Simulation summary

With r2SCAN meta-GGA, we obtain for La3MgPt in C2/m a NN Mg–Mg separation of 2.89 Å and a minimum La–Pt interatomic distance of 3.00 Å.

With r2SCAN meta-GGA, we obtain for Rb2TlRhF6 in Fm-3m a minimum Rh–F interatomic distance of 1.99 Å, a minimum Tl–F interatomic distance of 2.56 Å and a minimum Rb–F interatomic distance of 3.23 Å.

With r²SCAN+U, we obtain for CaW(PO4)2 in C2/m a minimum P–O interatomic distance of 1.50 Å, a minimum W–O interatomic distance of 1.97 Å and a minimum Ca–O interatomic distance of 2.33 Å.

Calculations on Ra2SrOsO6 in I4/m with r2SCAN meta-GGA yield a minimum Os–O interatomic distance of 1.92 Å, a minimum Sr–O interatomic distance of 2.40 Å and a minimum Ra–O interatomic distance of 3.05 Å.

With r2SCAN meta-GGA, we obtain for La3Co in P63/mcm a minimum La–Co interatomic distance of 2.77 Å.

With r2SCAN meta-GGA, we obtain for Ca12Ag6Ga in Im-3 a NN Ag–Ag separation of 2.73 Å, a minimum Ca–Ag interatomic distance of 2.96 Å and a minimum Ca–Ga interatomic distance of 3.58 Å.

With r2SCAN meta-GGA, we obtain for La2Sn in Pnma a minimum La–Sn interatomic distance of 3.34 Å.

Calculations on Ce2CuPuS5 in Cmc21 with r2SCAN meta-GGA yield a minimum Cu–S interatomic distance of 2.26 Å, a minimum Pu–S interatomic distance of 2.75 Å and a minimum Ce–S interatomic distance of 2.92 Å.